Formula  Symmetry  Case  Theory  Remark  Result
Al$_7$InN$_8$  Cm  B at the In position, ordered alloy  HSE06  -  zero-phonon transition energy for electron capture by the q = +1 defect 3.94 eV; Franck-Condon shift d$_{FC}$ for capture of an electron by a center of charge +1 1.33 eV; average phonon energy for electron capture in charge state +1 59 meV; S (Huang–Rhys, lower bound) for e⁻ capture at q = +1 22.5; classical NMP barrier (e⁻ capture, initial charge state +1) 1.28 eV; vertical emission energy for radiative electron capture by the +1 state 2.61 eV
WO$_3$ (tungsten(VI) oxide)  P2$_1$/c  Ru at an interstitial site  HSE06  a lower state may be missing; a less sure level; this method missed its lab check on levels  zero-phonon transition energy for electron capture by the q = +5 defect 1.76 eV; Franck-Condon shift d$_{FC}$ for capture of an electron by a center of charge +5 0.72 eV; average phonon energy for electron capture in charge state +5 70 meV; S (Huang–Rhys, lower bound) for e⁻ capture at q = +5 10.3; classical NMP barrier (e⁻ capture, initial charge state +5) 0.38 eV; vertical emission energy for radiative electron capture by the +5 state 1.04 eV
ZnMgO$_2$  Pmc2$_1$  Pt at the Zn position, ordered alloy  HSE06  -  ZPL (h⁺ capture at q = 0) 2.46 eV; d$_{FC}$ (hole capture, initial charge state 0) 1.54 eV; mean phonon energy of the q → q + 1 hole-capture transition with q = 0 40 meV; Huang–Rhys factor (lower bound) for hole capture in the 0 charge state 38.1; classical barrier ΔE$_b$ for non-radiative hole capture in the 0 charge state 0.14 eV; vertical emission energy for radiative hole capture by the 0 state 0.92 eV
Al$_7$ScN$_8$  Cm  Sr at the Al position, ordered alloy, Wyckoff position 2a, coordinated by 4 N at an average distance of 1.91 Å  r2SCAN with HSE06 band edges + a polaron self-interaction correction  this method missed its lab check on levels  zero-phonon transition energy for electron capture by the q = 0 defect 3.74 eV; Franck-Condon shift d$_{FC}$ for capture of an electron by a center of charge 0 0.69 eV; average phonon energy for electron capture in charge state 0 73 meV; S (Huang–Rhys, lower bound) for e⁻ capture at q = 0 9.5; classical NMP barrier (e⁻ capture, initial charge state 0) 3.37 eV; PL band width W(300 K) for electron capture by the 0 state 0.56 eV
Zn$_3$MgSe$_4$  P-43m  K at the Mg position, ordered alloy  r2SCAN with HSE06 band edges + a polaron self-interaction correction  this method missed its lab check on levels  zero-phonon transition energy for electron capture by the q = 0 defect 1.72 eV; Franck-Condon shift d$_{FC}$ for capture of an electron by a center of charge 0 0.31 eV; average phonon energy for electron capture in charge state 0 21 meV; S (Huang–Rhys, lower bound) for e⁻ capture at q = 0 15.1; classical NMP barrier (e⁻ capture, initial charge state 0) 1.57 eV; PL band width W(300 K) for electron capture by the 0 state 0.31 eV
2H-molybdenum diselenide  P6$_3$/mmc  Rh at the Mo position  r2SCAN+rVV10 with HSE06 band edges  -  zero-phonon transition energy for electron capture by the q = +1 defect 0.88 eV; Franck-Condon shift d$_{FC}$ for capture of an electron by a center of charge +1 0.07 eV; PL band width W(300 K) for electron capture by the +1 state 0.14 eV
CdMg$_3$Te$_4$  P-43m  C at the Cd position, ordered alloy  r2SCAN+rVV10 with HSE06 band edges  -  zero-phonon transition energy for electron capture by the q = +1 defect 1.83 eV; Franck-Condon shift d$_{FC}$ for capture of an electron by a center of charge +1 0.35 eV; average phonon energy for electron capture in charge state +1 23 meV; S (Huang–Rhys, lower bound) for e⁻ capture at q = +1 15.1; classical NMP barrier (e⁻ capture, initial charge state +1) 1.57 eV; PL band width W(300 K) for electron capture by the +1 state 0.33 eV
Al$_2$SbAs  P-4m2  P at an interstitial site, ordered alloy  HSE06  a lower state may be missing; this method missed its lab check on levels  ZPL (h⁺ capture at q = -1) 0.74 eV; d$_{FC}$ (hole capture, initial charge state -1) 0.30 eV; mean phonon energy of the q → q + 1 hole-capture transition with q = -1 24 meV; Huang–Rhys factor (lower bound) for hole capture in the -1 charge state 12.5; classical barrier ΔE$_b$ for non-radiative hole capture in the -1 charge state 0.16 eV; vertical emission energy for radiative hole capture by the -1 state 0.44 eV
YAG (yttrium aluminum garnet)  Ia-3d  Pd at the Y position  HSE06  -  zero-phonon transition energy for electron capture by the q = 0 defect 3.95 eV; Franck-Condon shift d$_{FC}$ for capture of an electron by a center of charge 0 1.53 eV; average phonon energy for electron capture in charge state 0 58 meV; classical NMP barrier (e⁻ capture, initial charge state 0) 0.95 eV; vertical emission energy for radiative electron capture by the 0 state 2.41 eV; PL band width W(300 K) for electron capture by the 0 state 0.78 eV
Al7BN8  Cm  Sc on Al's site, an ordered alloy, on the 4b site with 4 N neighbours at a mean 1.90 Å  DD-RSH-CAM  -  ZPL (h⁺ capture at q = -1) 5.03 eV; d$_{FC}$ (hole capture, initial charge state -1) 1.17 eV; mean phonon energy of the q → q + 1 hole-capture transition with q = -1 83 meV; Huang–Rhys factor (lower bound) for hole capture in the -1 charge state 14.1; classical barrier ΔE$_b$ for non-radiative hole capture in the -1 charge state 3.17 eV; vertical emission energy for radiative hole capture by the -1 state 3.86 eV
Zn$_7$MgSe$_8$  F-43m  Ti at the Zn position, chemically ordered alloy, 4b site, 4 Se neighbors, mean bond length 2.47 Å  DD-RSH-CAM  this method missed its lab check on levels  ZPL (h⁺ capture at q = 0) 1.61 eV; d$_{FC}$ (hole capture, initial charge state 0) 0.36 eV; mean phonon energy of the q → q + 1 hole-capture transition with q = 0 26 meV; Huang–Rhys factor (lower bound) for hole capture in the 0 charge state 14.0; classical barrier ΔE$_b$ for non-radiative hole capture in the 0 charge state 1.10 eV; vertical emission energy for radiative hole capture by the 0 state 1.26 eV
Al$_7$GaN$_8$  Cm  Ir at the Ga position, ordered alloy  DD-RSH-CAM  -  zero-phonon transition energy for electron capture by the q = +1 defect 3.33 eV; Franck-Condon shift d$_{FC}$ for capture of an electron by a center of charge +1 0.75 eV; average phonon energy for electron capture in charge state +1 90 meV; S (Huang–Rhys, lower bound) for e⁻ capture at q = +1 8.4; classical NMP barrier (e⁻ capture, initial charge state +1) 2.20 eV; vertical emission energy for radiative electron capture by the +1 state 2.57 eV
Al$_3$GaP$_4$  P-43m  N at an interstitial site, ordered alloy  r2SCAN with HSE06 band edges  a lower state may be missing  ZPL (h⁺ capture at q = -1) 1.54 eV; d$_{FC}$ (hole capture, initial charge state -1) 0.52 eV; mean phonon energy of the q → q + 1 hole-capture transition with q = -1 53 meV; Huang–Rhys factor (lower bound) for hole capture in the -1 charge state 9.8; classical barrier ΔE$_b$ for non-radiative hole capture in the -1 charge state 0.50 eV; PL FWHM (300 K, hole capture, initial charge -1) 0.44 eV
Al4Sb3As  P-43m  Cu on Al's site, an ordered alloy  DD-RSH-CAM  this method missed its lab check on levels  zero-phonon transition energy for electron capture by the q = -1 defect 0.63 eV; Franck-Condon shift d$_{FC}$ for capture of an electron by a center of charge -1 0.15 eV; average phonon energy for electron capture in charge state -1 28 meV; S (Huang–Rhys, lower bound) for e⁻ capture at q = -1 5.4; classical NMP barrier (e⁻ capture, initial charge state -1) 0.39 eV; vertical emission energy for radiative electron capture by the -1 state 0.48 eV
InAl3P4  P-43m  Li on In's site, an ordered alloy  HSE06  -  zero-phonon transition energy for electron capture by the q = -1 defect 1.53 eV; Franck-Condon shift d$_{FC}$ for capture of an electron by a center of charge -1 0.41 eV; average phonon energy for electron capture in charge state -1 38 meV; S (Huang–Rhys, lower bound) for e⁻ capture at q = -1 10.8; classical NMP barrier (e⁻ capture, initial charge state -1) 0.76 eV; vertical emission energy for radiative electron capture by the -1 state 1.12 eV
zircon (ZrSiO$_4$)  -  Ta at the Si position  DD-RSH-CAM  this method missed its lab check on levels  ZPL (h⁺ capture at q = 0) 6.13 eV; d$_{FC}$ (hole capture, initial charge state 0) 1.37 eV; mean phonon energy of the q → q + 1 hole-capture transition with q = 0 77 meV; Huang–Rhys factor (lower bound) for hole capture in the 0 charge state 17.8; classical barrier ΔE$_b$ for non-radiative hole capture in the 0 charge state 4.15 eV; vertical emission energy for radiative hole capture by the 0 state 4.77 eV
Ta3N5  Cmcm  interstitial Fe  r2SCAN with HSE06 band edges  a lower state may be missing  ZPL (h⁺ capture at q = +1) 1.48 eV; d$_{FC}$ (hole capture, initial charge state +1) 0.35 eV; mean phonon energy of the q → q + 1 hole-capture transition with q = +1 59 meV; Huang–Rhys factor (lower bound) for hole capture in the +1 charge state 6.0; classical barrier ΔE$_b$ for non-radiative hole capture in the +1 charge state 0.90 eV; PL FWHM (300 K, hole capture, initial charge +1) 0.38 eV
magnesium aluminum oxide spinel  Fd-3m  Re at the Al position  DD-RSH-CAM  -  ZPL (h⁺ capture at q = 0) 6.07 eV; d$_{FC}$ (hole capture, initial charge state 0) 1.19 eV; mean phonon energy of the q → q + 1 hole-capture transition with q = 0 86 meV; Huang–Rhys factor (lower bound) for hole capture in the 0 charge state 13.9; classical barrier ΔE$_b$ for non-radiative hole capture in the 0 charge state 4.98 eV; vertical emission energy for radiative hole capture by the 0 state 4.88 eV
Zn$_2$SnO$_4$ (zinc orthostannate)  P4$_1$22  Pd at an interstitial site  DD-RSH-CAM  a lower state may be missing; this method missed its lab check on levels  zero-phonon transition energy for electron capture by the q = +3 defect 2.90 eV; Franck-Condon shift d$_{FC}$ for capture of an electron by a center of charge +3 1.44 eV; average phonon energy for electron capture in charge state +3 70 meV; classical NMP barrier (e⁻ capture, initial charge state +3) 0.37 eV; vertical emission energy for radiative electron capture by the +3 state 1.46 eV; PL band width W(300 K) for electron capture by the +3 state 0.80 eV
rhombohedral bismuth(III) selenide  R-3m  vanadium at the Bi position  r2SCAN+rVV10 with HSE06 band edges  this method missed its lab check on levels  ZPL (h⁺ capture at q = -1) 0.62 eV; d$_{FC}$ (hole capture, initial charge state -1) 0.22 eV; mean phonon energy of the q → q + 1 hole-capture transition with q = -1 17 meV; Huang–Rhys factor (lower bound) for hole capture in the -1 charge state 12.9; classical barrier ΔE$_b$ for non-radiative hole capture in the -1 charge state 0.18 eV; PL FWHM (300 K, hole capture, initial charge -1) 0.26 eV
ZnMgSe$_2$  P-4m2  Re at the Mg position, ordered alloy  HSE06  -  zero-phonon transition energy for electron capture by the q = +2 defect 2.07 eV; Franck-Condon shift d$_{FC}$ for capture of an electron by a center of charge +2 0.25 eV; average phonon energy for electron capture in charge state +2 27 meV; S (Huang–Rhys, lower bound) for e⁻ capture at q = +2 9.2; classical NMP barrier (e⁻ capture, initial charge state +2) 3.27 eV; vertical emission energy for radiative electron capture by the +2 state 1.82 eV
B3 aluminum antimonide  -  Rh at the Al position  DD-RSH-CAM  -  ZPL (h⁺ capture at q = -2) 1.25 eV; d$_{FC}$ (hole capture, initial charge state -2) 0.27 eV; mean phonon energy of the q → q + 1 hole-capture transition with q = -2 20 meV; Huang–Rhys factor (lower bound) for hole capture in the -2 charge state 13.9; classical barrier ΔE$_b$ for non-radiative hole capture in the -2 charge state 0.89 eV; vertical emission energy for radiative hole capture by the -2 state 0.98 eV
GaAlSb2  P-4m2  Pb on Ga's site, an ordered alloy  DD-RSH-CAM  not converged with the cell's size; a charge may not be stable; this method missed its lab check on levels  ZPL (h⁺ capture at q = 0) 0.92 eV; d$_{FC}$ (hole capture, initial charge state 0) 0.11 eV; mean phonon energy of the q → q + 1 hole-capture transition with q = 0 22 meV; Huang–Rhys factor (lower bound) for hole capture in the 0 charge state 5.2; classical barrier ΔE$_b$ for non-radiative hole capture in the 0 charge state 1.43 eV; vertical emission energy for radiative hole capture by the 0 state 0.81 eV
ferroelectric lithium tantalate  R3c  vanadium at the Li position  HSE06  this method missed its lab check on levels  zero-phonon transition energy for electron capture by the q = +3 defect 2.90 eV; Franck-Condon shift d$_{FC}$ for capture of an electron by a center of charge +3 1.24 eV; average phonon energy for electron capture in charge state +3 80 meV; S (Huang–Rhys, lower bound) for e⁻ capture at q = +3 15.5; classical NMP barrier (e⁻ capture, initial charge state +3) 0.56 eV; vertical emission energy for radiative electron capture by the +3 state 1.66 eV